First-principles data

ωB97M-V//r²SCAN+rVV10 gives the reaction Ru(EtCp)* + H2 → RuH* + EtCpH on amorphous HfO2 at 6.7 OH·nm⁻² bearing the O-Ru(EtCp)* species left when Ru(EtCp)(dmpd) reacts with O-H* and loses its dmpd ligand as Hdmpd (1.19 nm² cell) (remark: not checked against measurements; one patch of a glass that a learned potential made; the reference surface relaxed to a lower form) a reaction energy (from the separated reactants to the separated products) of 3.04 eV and a reaction energy (from the separated reactants to the separated products, with the surface annealed) of 2.54 eV. optB88-vdW//r²SCAN+rVV10 predicts that the reaction [C4H9S]* + Hf(NO3)4 → NO3* + [C4H9S]Hf(NO3)3 at a full inhibitor layer of butanethiol (bound by BuSH → C4H9S* + ½ H2; 6.1 per nm²), less one molecule per cell, on pristine W(110) (1.48 nm² cell) (remark: not checked against measurements; other bonds change too; the reference layer relaxed to a lower form) has a reaction energy (from the separated reactants to the separated products) of -4.95 eV.